Relaxed structures from a DFT study of Se on N's site at the threading mixed (a+c) dislocation in GaN (P63mc)

They can include metastable forms and reference structures, such as a clean host or a free molecule. Learned potentials proposed many of the starting structures, and made any amorphous part.

The defect in the dipole's cell (Ga336N335Se, charge +2, net moment 1 μB), relaxed in r2SCAN:
672
Lattice="19.2073 -19.3712 2.4399 18.9034 19.3712 -3.2153 0 0 10.3674" pbc="T T T"
N 21.717 9.214 -1.77
N 16.972 11.988 -1.822
N 23.349 11.993 -1.786
N 20.187 11.979 -1.735
N 15.57 14.839 -1.729
N 18.79 14.758 -1.621
N 21.955 14.759 -1.617
Ga 28.039 7.455 -1.52
Ga 13.701 10.1 -1.527
Ga 15.304 7.263 -1.368
Ga 26.454 10.165 -1.377
N 20.66 17.538 -1.403
N 17.494 17.581 -1.39
Ga 24.911 7.429 -1.208
Ga 16.911 10.1 -1.247
Ga 23.308 10.158 -1.176
Ga 15.38 12.934 -1.248
Ga 24.951 12.916 -1.181
Ga 26.611 4.73 -1.141
Ga 18.553 7.341 -1.132
Ga 21.758 7.388 -1.084
Ga 20.129 10.126 -1.133
Ga 18.608 12.889 -1.09
Ga 21.797 12.904 -1.072
Ga 20.328 4.612 -0.917
Ga 23.497 4.659 -0.949
Ga 17.274 15.709 -0.943
Ga 20.418 15.675 -0.906
Ga 28.584 2.117 -0.807
Ga 25.422 1.952 -0.719
Ga 19.134 18.465 -0.675
Ga 35.361 0.993 -0.598
Ga 32.215 1.271 -0.589
Ga 19.128 1.823 -0.634
Ga 22.279 1.874 -0.649
Ga 30.29 -0.466 -0.492
Ga 24.159 -0.869 -0.357
Ga 27.237 -0.696 -0.389
N 32.57 4.782 -0.392
N 7.087 4.64 -0.274
Ga 12.85 0.534 -0.127
Ga 34.174 3.793 -0.111
N 10.36 4.571 -0.105
N 8.864 7.391 -0.058
Ga 28.918 -3.245 -0.047
Ga 9.889 0.839 0.036
Ga 6.745 0.912 0.049
Ga 3.586 0.923 0.068
N 10.526 10.201 0.109
N 29.546 4.813 0.248
N 12.121 7.313 0.233
Ga 16.774 -3.801 0.302
Ga 5.451 3.695 0.271
Ga 8.66 3.659 0.338
Se 31.227 -4.144 0.395
N 13.724 4.398 0.41
N 27.976 7.477 0.42
N 13.748 10.126 0.447
Ga 7.208 6.462 0.458
Ga 11.932 3.563 0.564
Ga 10.428 6.399 0.65
N 15.338 7.261 0.605
N 26.406 10.186 0.567
N 12.198 -4.774 0.715
Ga 31.183 4.114 0.69
N 24.889 7.422 0.737
N 16.929 10.108 0.72
N 15.408 12.955 0.722
Ga 15.39 -6.589 0.819
Ga 31.278 -6.548 0.838
N 26.586 4.698 0.801
N 18.569 7.324 0.831
N 20.123 10.131 0.824
N 23.282 10.168 0.774
N 24.902 12.949 0.767
N 10.642 -7.438 0.874
N 17.128 4.496 0.927
Ga 29.602 6.621 0.868
N 21.759 7.375 0.869
Ga 12.084 9.176 0.889
N 18.597 12.914 0.87
N 21.765 12.929 0.882
N 20.357 4.579 1.042
N 23.512 4.629 1.002
Ga 13.678 6.269 1.031
N 17.23 15.734 1.015
N 20.372 15.71 1.048
N 33.555 -1.583 1.081
N 28.649 2.026 1.142
Ga 28.019 9.281 1.051
Ga 13.781 11.939 1.146
N 7.555 -7.387 1.232
Ga 13.838 -4.064 1.173
N 25.472 1.897 1.24
Ga 15.306 9.129 1.219
Ga 12.274 -6.584 1.323
N 9.23 -4.667 1.263
N 32.263 1.339 1.347
N 16.006 1.635 1.346
N 19.159 1.778 1.325
N 22.318 1.837 1.308
Ga 26.499 6.543 1.303
Ga 24.884 9.252 1.338
N 19.082 18.501 1.277
N 30.303 -0.505 1.42
N 35.394 1.06 1.359
Ga 28.186 3.857 1.39
Ga 16.963 6.381 1.413
Ga 18.53 9.183 1.423
Ga 16.984 11.95 1.397
Ga 23.357 11.99 1.449
Ga 10.692 -9.238 1.488
N 6.176 -4.608 1.5
Ga 33.468 -3.404 1.5
Ga 23.37 6.485 1.514
Ga 21.728 9.221 1.462
Ga 20.188 11.966 1.493
Ga 15.643 14.763 1.518
N 11.206 -1.986 1.56
N 21.058 -0.963 1.64
N 24.204 -0.913 1.596
N 27.302 -0.78 1.558
Ga 15.6 3.503 1.584
Ga 20.195 6.445 1.551
Ga 18.789 14.736 1.612
Ga 21.946 14.744 1.616
N 8.07 -1.849 1.687
N 14.76 -1.366 1.695
N 17.89 -1.058 1.709
Ga 18.806 3.647 1.739
Ga 25.122 3.754 1.669
Ga 9.168 -6.504 1.774
Ga 10.834 -3.823 1.844
N 28.961 -3.344 1.827
N 4.916 -1.831 1.772
Ga 35.22 -0.796 1.804
N 12.832 0.567 1.802
Ga 21.989 3.701 1.758
N 34.144 3.871 1.822
Ga 20.645 17.518 1.828
Ga 17.491 17.55 1.841
N 22.983 -3.707 1.91
N 26.136 -3.661 1.922
Ga 32.111 -0.552 1.921
N 19.847 -3.751 1.998
N 3.612 0.946 2.022
N 6.77 0.942 2.002
N 9.905 0.884 1.986
Ga 23.948 0.965 2.021
Ga 27.129 1.1 1.969
Ga 30.394 1.581 2.038
N 23.078 -14.724 2.13
N 24.801 -6.46 2.142
Ga 7.781 -3.707 2.137
Ga 17.661 0.827 2.094
Ga 20.791 0.912 2.062
Ga 33.875 2.024 2.148
N 19.909 -14.719 2.199
N 23.265 -9.23 2.248
N 21.61 -6.49 2.167
N 16.756 -3.885 2.238
Ga 14.652 0.573 2.245
N 5.477 3.722 2.228
N 21.632 -11.982 2.267
N 24.83 -11.971 2.251
N 20.088 -9.251 2.347
N 26.485 -9.204 2.31
N 28.052 -6.398 2.295
Ga 4.66 -3.689 2.268
Ga 25.831 -1.765 2.326
Ga 28.976 -1.509 2.309
N 8.693 3.7 2.301
N 16.788 -14.658 2.389
N 18.474 -11.97 2.427
N 18.463 -6.542 2.355
Ga 19.533 -1.885 2.421
Ga 22.68 -1.833 2.355
Ga 12.882 -1.409 2.403
Ga 9.717 -1.003 2.387
N 7.232 6.485 2.417
Ga 16.381 -2.039 2.521
Ga 3.38 -0.918 2.509
Ga 6.541 -0.929 2.46
N 11.969 3.597 2.524
N 31.051 3.739 2.501
Ga 19.631 -18.443 2.552
N 16.932 -9.26 2.606
Ga 24.588 -4.59 2.633
N 10.465 6.427 2.616
Ga 21.486 -15.679 2.735
N 15.333 -11.939 2.742
Ga 21.451 -4.627 2.666
Ga 27.78 -4.525 2.737
Ga 11.57 1.696 2.718
Ga 8.396 1.816 2.732
Ga 5.23 1.853 2.723
Ga 18.348 -15.666 2.85
Ga 23.216 -7.379 2.823
N 15.333 -6.561 2.757
N 31.412 -6.388 2.802
Ga 18.367 -4.689 2.841
Ga 2.071 1.855 2.752
N 29.542 6.539 2.806
Ga 20.063 -12.916 2.942
Ga 23.223 -12.909 2.854
Ga 21.689 -10.156 2.929
Ga 24.864 -10.133 2.904
Ga 20.074 -7.415 2.934
Ga 26.416 -7.341 2.874
Ga 7.105 4.609 2.948
Ga 32.666 4.677 2.86
N 12.118 9.19 2.86
Ga 28.073 -10.129 3.04
N 13.784 -9.241 2.998
N 13.72 -3.776 2.99
N 13.736 6.291 3.008
N 27.97 9.244 2.991
Ga 18.546 -10.163 3.109
Ga 10.364 4.523 3.109
N 13.739 12.041 3.106
Ga 16.939 -12.881 3.175
N 12.202 -11.893 3.187
Ga 16.958 -7.443 3.221
Ga 29.659 -7.304 3.177
N 26.446 6.489 3.246
Ga 8.845 7.362 3.159
N 15.317 9.158 3.19
N 12.212 -6.527 3.262
Ga 15.307 -4.723 3.315
N 28.092 3.74 3.332
N 24.855 9.232 3.284
Ga 10.474 10.152 3.326
Ga 15.409 -10.143 3.436
N 10.635 -9.206 3.429
N 33.305 -3.534 3.388
N 16.983 6.373 3.378
Ga 12.08 7.278 3.443
N 18.534 9.188 3.383
N 21.717 9.212 3.414
N 16.975 11.983 3.362
N 20.188 11.978 3.449
N 23.349 11.993 3.398
N 15.537 3.517 3.521
Ga 29.687 4.753 3.494
N 20.183 6.424 3.507
N 23.338 6.449 3.464
N 15.583 14.818 3.465
Ga 13.83 -12.795 3.583
Ga 31.832 -4.704 3.647
N 25.066 3.685 3.614
Ga 13.755 4.403 3.645
N 18.782 14.759 3.571
N 21.953 14.759 3.569
Ga 13.835 -7.445 3.658
N 9.107 -6.462 3.717
N 18.766 3.618 3.697
N 21.944 3.656 3.712
Ga 28.038 7.454 3.664
Ga 13.688 10.122 3.676
N 10.736 -3.737 3.778
N 35.163 -0.801 3.752
Ga 15.301 7.267 3.819
Ga 26.454 10.164 3.807
N 20.659 17.536 3.783
N 17.491 17.571 3.798
Ga 12.264 -10.103 3.857
N 32.109 -0.585 3.85
N 27.092 0.989 3.927
Ga 16.911 10.099 3.94
Ga 15.375 12.918 3.942
Ga 12.349 -4.728 3.961
N 17.617 0.786 4.043
N 20.746 0.861 4.015
N 23.902 0.903 3.976
N 30.311 1.358 3.969
Ga 26.614 4.723 4.044
Ga 24.913 7.427 3.976
Ga 23.308 10.157 4.009
Ga 24.951 12.915 4.003
Ga 10.71 -7.415 4.119
N 7.711 -3.656 4.081
N 33.86 2.088 4.096
Ga 17.082 4.545 4.141
Ga 18.554 7.34 4.053
Ga 21.76 7.386 4.1
Ga 20.129 10.125 4.052
Ga 18.606 12.888 4.096
Ga 21.797 12.904 4.113
N 4.603 -3.648 4.218
N 14.615 0.546 4.177
Ga 23.504 4.651 4.236
N 22.649 -1.888 4.308
N 25.818 -1.837 4.28
N 28.99 -1.754 4.259
Ga 33.53 -1.67 4.316
N 12.826 -1.328 4.338
N 9.656 -0.948 4.346
Ga 20.332 4.61 4.267
Ga 17.253 15.703 4.262
Ga 20.412 15.674 4.281
N 19.491 -1.94 4.375
N 6.479 -0.88 4.415
Ga 28.6 2.097 4.384
N 19.654 -18.413 4.506
Ga 7.584 -7.385 4.474
Ga 9.262 -4.692 4.508
N 16.382 -2.118 4.471
N 3.323 -0.877 4.462
Ga 22.29 1.87 4.535
Ga 25.448 1.925 4.47
Ga 19.129 18.462 4.51
N 21.42 -4.667 4.616
N 24.61 -4.621 4.588
Ga 35.374 1 4.591
Ga 32.223 1.265 4.594
Ga 15.984 1.708 4.57
Ga 19.133 1.821 4.55
N 21.503 -15.656 4.688
Ga 6.174 -4.623 4.738
N 27.896 -4.547 4.705
Ga 30.329 -0.504 4.691
N 11.506 1.786 4.676
N 2.019 1.893 4.704
N 5.184 1.894 4.677
N 8.356 1.868 4.688
N 18.353 -15.629 4.798
N 23.233 -12.89 4.807
N 23.206 -7.39 4.777
N 26.433 -7.348 4.836
N 18.298 -4.746 4.784
Ga 11.154 -2.074 4.794
Ga 24.194 -0.878 4.826
Ga 27.338 -0.795 4.797
N 32.57 4.782 4.792
N 20.056 -12.898 4.891
N 21.677 -10.152 4.879
N 24.875 -10.125 4.861
N 20.034 -7.433 4.881
Ga 8.041 -1.883 4.914
Ga 14.732 -1.287 4.935
Ga 17.871 -0.997 4.932
Ga 21.038 -0.923 4.868
N 7.087 4.64 4.909
N 28.1 -10.124 5.004
Ga 4.894 -1.852 5.003
N 16.907 -12.86 5.116
N 18.511 -10.163 5.053
N 29.695 -7.324 5.127
Ga 22.974 -3.672 5.14
Ga 26.164 -3.615 5.143
Ga 12.852 0.534 5.057
Ga 34.176 3.795 5.072
N 10.361 4.573 5.08
N 8.862 7.39 5.125
N 16.891 -7.476 5.163
Ga 19.838 -3.711 5.232
Ga 9.891 0.839 5.219
Ga 6.747 0.913 5.232
Ga 18.132 -17.483 5.269
N 15.192 -4.816 5.251
Ga 29.466 -3.55 5.321
Ga 3.591 0.924 5.252
N 10.517 10.197 5.297
Ga 19.965 -14.746 5.434
Ga 23.115 -14.75 5.36
N 15.351 -10.166 5.377
Ga 21.606 -6.464 5.4
Ga 24.779 -6.435 5.368
N 31.29 -4.465 5.409
N 29.544 4.811 5.432
N 12.121 7.32 5.417
N 13.754 -12.855 5.522
Ga 21.66 -11.99 5.501
Ga 24.836 -11.982 5.477
Ga 23.265 -9.219 5.478
Ga 26.461 -9.203 5.533
Ga 27.999 -6.401 5.508
Ga 16.78 -3.801 5.485
Ga 5.453 3.695 5.455
Ga 8.661 3.66 5.522
Ga 16.863 -14.699 5.631
Ga 20.111 -9.24 5.584
N 13.76 -7.483 5.597
Ga 18.483 -6.513 5.596
N 13.726 4.402 5.595
Ga 7.207 6.461 5.641
N 27.975 7.477 5.603
N 13.718 10.181 5.642
Ga 18.525 -11.984 5.667
Ga 11.933 3.565 5.748
N 12.2 -10.139 5.796
Ga 16.977 -9.27 5.849
Ga 10.428 6.402 5.832
N 15.33 7.279 5.789
N 26.405 10.187 5.751
Ga 31.254 -6.401 5.95
N 12.199 -4.774 5.898
Ga 31.183 4.116 5.874
N 24.888 7.421 5.921
N 16.921 10.121 5.903
N 15.374 12.965 5.904
Ga 15.394 -11.976 5.984
Ga 15.391 -6.589 6.002
N 26.588 4.696 5.985
N 18.567 7.329 6.015
N 20.119 10.135 6.008
N 23.28 10.169 5.958
N 24.899 12.949 5.951
N 10.642 -7.439 6.057
N 17.126 4.502 6.11
Ga 29.601 6.621 6.052
N 21.758 7.376 6.053
Ga 12.079 9.187 6.071
N 18.579 12.915 6.054
N 21.757 12.93 6.066
Ga 13.84 -9.27 6.243
N 20.357 4.581 6.226
N 23.515 4.627 6.185
Ga 13.677 6.276 6.214
Ga 28.018 9.281 6.234
N 17.143 15.725 6.211
N 20.342 15.707 6.234
N 33.533 -1.623 6.259
N 28.657 2.02 6.332
Ga 13.695 12.053 6.294
Ga 12.269 -11.93 6.431
N 7.555 -7.388 6.416
N 9.231 -4.667 6.447
Ga 13.84 -4.064 6.356
N 25.483 1.886 6.425
Ga 15.289 9.159 6.395
Ga 12.274 -6.585 6.507
N 35.388 1.04 6.547
N 32.264 1.324 6.533
N 16.007 1.637 6.529
N 19.161 1.78 6.508
N 22.322 1.836 6.491
Ga 26.499 6.542 6.486
Ga 24.882 9.253 6.522
N 19.062 18.496 6.461
Ga 33.359 -3.48 6.569
N 30.312 -0.525 6.606
Ga 28.186 3.851 6.573
Ga 16.959 6.39 6.595
Ga 18.522 9.191 6.605
Ga 21.725 9.223 6.645
Ga 16.954 11.968 6.578
Ga 23.352 11.992 6.632
Ga 10.692 -9.238 6.672
N 6.175 -4.609 6.685
N 11.206 -1.987 6.743
N 27.339 -0.83 6.738
Ga 20.193 6.447 6.734
Ga 23.37 6.484 6.697
Ga 20.176 11.971 6.676
Ga 15.462 14.79 6.66
N 21.063 -0.963 6.823
N 24.218 -0.917 6.78
Ga 15.599 3.506 6.766
Ga 25.126 3.747 6.848
Ga 18.737 14.739 6.789
Ga 21.928 14.745 6.798
N 8.07 -1.849 6.871
N 14.762 -1.364 6.879
N 17.893 -1.057 6.892
Ga 18.805 3.649 6.922
Ga 21.99 3.701 6.941
Ga 9.168 -6.504 6.958
Ga 10.834 -3.824 7.027
N 4.916 -1.831 6.957
Ga 35.203 -0.824 6.989
N 12.833 0.567 6.985
N 34.145 3.866 7.004
Ga 17.459 17.544 7.018
Ga 20.63 17.517 7.009
N 23.001 -3.707 7.093
N 26.191 -3.66 7.096
Ga 32.114 -0.566 7.111
Ga 27.141 1.067 7.133
N 18.074 -17.448 7.22
N 19.854 -3.75 7.181
N 3.611 0.945 7.206
N 6.769 0.941 7.186
N 9.905 0.883 7.17
Ga 20.792 0.913 7.244
Ga 23.952 0.962 7.202
Ga 30.393 1.565 7.22
N 23.079 -14.723 7.313
N 24.805 -6.461 7.326
Ga 7.781 -3.708 7.321
N 29.455 -3.541 7.313
Ga 17.662 0.828 7.277
Ga 33.874 2.018 7.33
N 19.912 -14.717 7.383
N 24.829 -11.971 7.434
N 23.265 -9.228 7.431
N 21.612 -6.489 7.351
N 16.759 -3.884 7.421
Ga 29.001 -1.597 7.442
Ga 14.653 0.574 7.428
N 5.476 3.721 7.412
N 21.632 -11.98 7.451
N 20.089 -9.249 7.531
N 26.481 -9.204 7.495
N 18.465 -6.541 7.539
N 28.041 -6.42 7.468
Ga 4.659 -3.69 7.453
Ga 22.686 -1.834 7.534
Ga 25.841 -1.773 7.508
N 8.692 3.699 7.484
N 16.79 -14.656 7.573
N 18.475 -11.969 7.611
Ga 19.536 -1.885 7.603
Ga 12.883 -1.409 7.586
Ga 9.717 -1.004 7.571
Ga 6.54 -0.929 7.644
N 7.23 6.483 7.6
Ga 19.639 -18.44 7.736
Ga 16.383 -2.038 7.704
Ga 3.378 -0.919 7.694
N 11.969 3.597 7.708
N 31.054 3.741 7.683
N 16.932 -9.259 7.79
Ga 21.461 -4.625 7.846
Ga 24.614 -4.586 7.799
N 10.464 6.425 7.799
Ga 21.488 -15.678 7.919
N 15.333 -11.938 7.925
N 15.333 -6.56 7.94
N 31.302 -6.291 7.914
Ga 27.816 -4.526 7.85
Ga 11.57 1.695 7.901
Ga 8.396 1.815 7.916
Ga 2.07 1.853 7.936
Ga 5.229 1.852 7.907
Ga 18.351 -15.662 8.035
Ga 23.223 -12.909 8.038
Ga 23.218 -7.376 8.006
Ga 18.371 -4.688 8.023
Ga 32.669 4.676 8.043
N 29.544 6.542 7.989
N 12.116 9.185 8.045
Ga 20.064 -12.914 8.126
Ga 21.689 -10.155 8.113
Ga 24.862 -10.133 8.087
Ga 20.075 -7.413 8.118
Ga 26.415 -7.34 8.062
Ga 7.104 4.608 8.132
Ga 28.069 -10.13 8.221
N 13.784 -9.241 8.182
Ga 31.179 -4.344 8.162
N 13.72 -3.775 8.173
N 13.736 6.29 8.192
N 27.97 9.245 8.174
Ga 18.546 -10.162 8.293
Ga 29.65 -7.297 8.328
Ga 10.363 4.521 8.292
Ga 8.843 7.359 8.342
N 13.749 12.023 8.275
Ga 16.94 -12.88 8.359
N 12.202 -11.894 8.371
Ga 16.959 -7.442 8.404
N 12.212 -6.527 8.446
N 26.445 6.494 8.429
N 15.327 9.15 8.365
Ga 15.308 -4.722 8.498
N 33.075 -3.559 8.457
N 28.091 3.754 8.513
N 24.854 9.234 8.467
Ga 10.463 10.14 8.506
Ga 15.409 -10.142 8.62
N 10.635 -9.206 8.613
N 16.985 6.371 8.56
N 23.336 6.453 8.646
Ga 12.079 7.273 8.627
N 18.534 9.19 8.566
N 15.536 3.517 8.704
Ga 29.69 4.756 8.676
N 20.181 6.425 8.69
Ga 13.83 -12.794 8.767
Ga 13.835 -7.445 8.841
N 25.058 3.7 8.793
Ga 13.753 4.401 8.827
N 9.105 -6.462 8.901
N 35.122 -0.816 8.934
N 18.764 3.619 8.88
N 21.94 3.659 8.894
Ga 12.264 -10.103 9.041
N 10.735 -3.737 8.962
N 32.072 -0.581 9.047
Ga 12.349 -4.727 9.145
N 27.055 1.035 9.091
N 17.612 0.787 9.226
N 20.738 0.863 9.197
N 23.887 0.91 9.158
N 30.298 1.38 9.152
Ga 10.709 -7.415 9.303
N 7.707 -3.656 9.265
N 33.853 2.088 9.277
Ga 17.082 4.545 9.324
N 4.592 -3.649 9.402
N 28.859 -1.591 9.374
N 14.613 0.547 9.361
N 22.626 -1.889 9.488
N 25.776 -1.827 9.466
Ga 33.474 -1.704 9.477
N 12.824 -1.328 9.521
N 9.653 -0.949 9.529
N 19.481 -1.941 9.557
N 3.314 -0.879 9.646
N 6.475 -0.881 9.599
N 19.653 -18.417 9.691
Ga 7.581 -7.384 9.658
Ga 9.26 -4.691 9.691
N 16.378 -2.118 9.654
N 21.396 -4.672 9.796
N 24.543 -4.634 9.756
N 27.709 -4.579 9.789
Ga 15.981 1.709 9.753
N 21.502 -15.657 9.872
Ga 6.167 -4.622 9.921
N 11.504 1.785 9.859
N 2.013 1.891 9.888
N 5.181 1.893 9.86
N 8.354 1.867 9.871
N 18.351 -15.636 9.983
N 23.232 -12.891 9.991
N 24.872 -10.127 10.045
N 23.199 -7.396 9.961
N 26.431 -7.35 10.028
N 18.288 -4.748 9.967
Ga 11.152 -2.074 9.978
N 20.055 -12.9 10.074
N 21.675 -10.155 10.063
N 20.03 -7.436 10.064
Ga 8.038 -1.883 10.098
Ga 14.728 -1.287 10.118
Ga 17.864 -0.996 10.115
Ga 21.023 -0.921 10.051
N 18.51 -10.165 10.237
N 28.095 -10.129 10.186
Ga 4.887 -1.852 10.186
N 16.907 -12.863 10.299
N 16.889 -7.477 10.346
N 29.694 -7.324 10.315
Ga 22.936 -3.672 10.322
Ga 26.048 -3.623 10.327
N 15.188 -4.817 10.434
Ga 19.825 -3.711 10.416
Ga 18.127 -17.491 10.452
Ga 23.114 -14.751 10.543
Ga 19.963 -14.75 10.618
N 15.35 -10.167 10.56
Ga 21.601 -6.466 10.583
Ga 24.768 -6.44 10.551
N 13.756 -12.855 10.706
Ga 21.659 -11.992 10.685
Ga 24.835 -11.984 10.661
Ga 23.262 -9.223 10.662
Ga 26.458 -9.204 10.716
Ga 27.989 -6.379 10.695
Ga 16.863 -14.702 10.814
Ga 20.11 -9.242 10.768
N 13.76 -7.483 10.781
Ga 18.48 -6.514 10.78
Ga 18.524 -11.986 10.851
N 12.201 -10.138 10.979
Ga 16.976 -9.27 11.032
Ga 15.395 -11.976 11.168
Ga 13.84 -9.27 11.426
Ga 12.271 -11.929 11.614
N 18.065 -17.453 12.403
